Computed values

We ran r²SCAN+rVV10 on perovskite YGaO3 and found that its mass per unit volume is 6.30 g/cc, its energy relative to the most stable decomposition products is 16 meV atom⁻¹ and its atomization energy per atom is 6.26 eV atom⁻¹.